{"formula": "orthorhombic Al2Ba", "sg": "Imma, orthorhombic", "xc": "GGA-PBE", "ρ_calc [g/cm³]": 3.89, "energy relative to competing phases [meV/atom]": 4, "crystal binding energy relative to isolated atoms [eV/atom]": 3.17, "density of states at the Fermi level [per eV per atom]": 0.14}
{"formula": "Ag6TlPo4", "sg": "I4/mmm", "xc": "r²SCAN", "ρ_calc [g/cm³]": 9.11, "energy relative to competing phases [meV/atom]": 58, "crystal binding energy relative to isolated atoms [eV/atom]": 2.55, "density of states at the Fermi level [per eV per atom]": 0.29}
{"formula": "triclinic As2HMgZr", "sg": "P1, triclinic", "case": "ISPIN = 1", "xc": "r²SCAN", "ρ_calc [g/cm³]": 5.13, "crystal binding energy relative to isolated atoms [eV/atom]": 3.71, "density of states at the Fermi level [per eV per atom]": 0.037}
{"formula": "CsMgI3", "sg": "P63/mmc", "xc": "r2SCAN+rVV10", "ρ_calc [g/cm³]": 4.46, "energy relative to competing phases [meV/atom]": -17, "crystal binding energy relative to isolated atoms [eV/atom]": 2.87}